Computed values

YAg2GaSi (Cmcm, No. 63) | r2SCAN | avg. distance from Ga to its 5 NNs 2.554 Å
Al3Ga5Si4O20 (P1, No. 1) | r2SCAN | avg. distance from Ga to its 5 NNs 1.929 Å